DFT results

r2SCAN0 run on Na2LaBiTeS3 (space group Pm), +1% uniaxial strain along [001], other dimensions held finished: calculated band gap = 3.25 eV
DFT-LDA run on Mg4ZnCdO6 (space group C2/m) finished: ΔEf = -2.53 eV/atom
HSE06 hybrid DFT run on AlAgSeS (space group P3m1) finished: volume per atom = 19.9 Å^3/atom
DD-RSH-CAM run on LaC3O6H3 (space group R3m) finished: calculated band gap = 8.67 eV
LAK run on Rh2PtAl3 (space group P4/mmm), on the lattice of Rh2CuAl3 finished: N(E) within ~0.2 eV of EF = 0.439 states/eV per atom
PET-OMat-S+D3(BJ) (machine-learned potential) run on KCs2P (space group Fm-3m) (remark: without LO-TO splitting) finished: highest Γ-point phonon frequency = 122 cm-1
r2SCAN+rVV10 run on Sn2Ge2STe2Se (space group Pm) finished: volume per atom = 27.4 Å^3/atom
rVV10 run on SiS (space group Cmc21), +3% biaxial strain in the (010) plane (remark: without LO-TO splitting) finished: highest Γ-point phonon frequency = 542 cm-1